First-principles data

Calculations on H_i near the o-Hf0.5Zr0.5O2(100)/a-SiO2 interface (4.0 Å into the orthorhombic Hf0.5Zr0.5O2 from interface 2, bonded to 1 O at charge +1, bonded to 2 Hf + 1 Zr at charge -1) with TASK (remark: one site in one model; shallow levels aren't counted) yield an equilibrium defect charge state for EF at the orthorhombic Hf0.5Zr0.5O2 VBM of 1 e and a stable charge state with the Fermi level at the CBM of orthorhombic Hf0.5Zr0.5O2 of -1 e.